Simulation summary

Calculations on the reaction O-H* + Hf(NO3)4 → O-Hf(NO3)3* + HNO3 on OH-terminated amorphous Al2O3 (7.2 OH nm⁻²) (1.11 nm² surface unit cell, gas-phase pressure of 10 Pa) with transition-state theory on r2SCAN+rVV10 (remark: not checked against measurements; one patch of a glass that a learned potential made; other bonds change too; the slab has a lower form) yield an Ea for desorption of the gaseous product (Arrhenius, 250 °C) of 0.57 eV, a log10 of the pre-exponential factor for product desorption in s⁻¹ at 250 °C of 16.6 and a log10 of the rate coefficient for desorption of the gaseous product in s⁻¹ at 250 °C of 11.1.
With rev-vdW-DF2 on r2SCAN+rVV10 geometries, we obtain for the reaction Si-O + H2 → Si-H + H-O of one molecule with one Si-O bond in amorphous phosphosilicate with a 1:8 phosphorus-to-silicon atom ratio (represented by Si32P4O74) (lowest value found among bonds of this type) (remark: barely checked against measurements; the glass is a bond-switching model; probably about 0.2 eV too low, to judge by coupled cluster on molecules) a barrier height ΔE‡ relative to the infinitely separated molecule and glass of 1.98 eV.
With transition-state theory on optB88-vdW//r2SCAN+rVV10, we obtain for the reaction O-[C5H13O2Si]* + MoF6 → O-MoF5* + [C5H13O2Si]F at a full inhibitor layer of trimethoxy(propyl)silane (bound by Si(nPr)(OMe)3 + H* → SiC5H13O2* + CH4O; 2.8 per nm²) on OH-terminated amorphous SiO2 (4.1 OH nm⁻²) (1.45 nm² surface unit cell, gas-phase pressure of 10 Pa) (remark: not checked against measurements; an unconfirmed saddle; one patch of a glass that a learned potential made; the slab has a lower form; with estimated vibrations) an Arrhenius activation energy of the reaction from the adsorbed state at 400 °C of 1.43 eV, a log10 of the forward rate constant from the adsorbed state (s⁻¹) at 400 °C of 1.6, a decadic logarithm of the reverse reaction rate constant, k in s⁻¹, at 400 °C of 4.3 and a log10 of the reaction probability per surface collision at 400 °C of -11.9.
With HSE06 hybrid DFT, we obtain for N incorporated on the O sublattice in InGaZnO4 (space group P2/m) (cations ordered, O site, first shell of 2 Ga + 2 Zn with mean distance 1.99 Å, m_tot = 2 μB at q = +1 and 1 μB at q = 0, metastable (not lowest-energy) state at q = 0) (remark: one charge is never the lowest (negative U); from an extrapolated curve; such barriers missed their lab check, and real ones can be far lower) a classical hole capture barrier at charge 0 from the configuration coordinate diagram of 0.00 eV.
With PBE0-D3(BJ)//ωB97X-D3(BJ), we obtain for the gas-phase dissociative electron attachment e⁻ + Hf(EtCp)(NMe2)2 → Hf(NMe2)2 + EtCp⁻ (remark: not checked against measurements) a thermodynamic energy threshold E_thr at 0 K of 2.62 eV.
Calculations on Ir_6 on ML 1T-PtSe2 (most favorable adsorption geometry found, cluster unreacted with the surface) with HSE06+D3(BJ)//r2SCAN+rVV10 (remark: the same calculation in r2SCAN+rVV10 missed its lab check; rests on an intact structure that is metastable against reacting with the surface; the program warned about an electronic state) yield an island binding energy per atom with respect to well-separated adatoms (> 0 if bound) of 1.96 eV, an average energy per atom needed to remove all atoms of the cluster from the surface to vacuum as free atoms of 4.52 eV and a ΔE of fission into supported clusters of size 4 and 2 of 3.45 eV.
With rev-vdW-DF2, we obtain for CH3C(C)CHC(CH)CH3 adsorbed on Ru(10-15) (remark: this method missed its lab check) a reaction energy of formation from gaseous CH4 and gaseous H2 of 4.30 eV.
Calculations on Si–Si cleavage through NH3-assisted water attack on SiH(SiH3)2-SiH3 (a molecular model of silicon) in aqueous solution (associative pathway, 3 additional explicit waters, etchant concentration 1 mol/L) with ωB97M-V/SMD//B3LYP-D4 (remark: this method missed its lab check) yield a complexation free energy at 25 °C (reactant complex minus separated reactants) of 30.1 kJ mol⁻¹, a G(TS1) − G(separated reactants) for Si–O formation at 25 °C of 84.0 kJ mol⁻¹, a free energy of intermediate 1 (adduct) at 25 °C with respect to the separated reactants of 73.7 kJ mol⁻¹, a ΔG‡ of TS2 (Si–Si scission, 25 °C) measured from the separated reactants of 101.9 kJ mol⁻¹, a second-intermediate free energy referenced to the free reactants (bond broken, entering group bonded to the centre, 25 °C) of 84.1 kJ mol⁻¹ and a relative Gibbs energy of the third transition state (hydrogen transfer, 25 °C, separated reactants = 0) of 88.7 kJ mol⁻¹.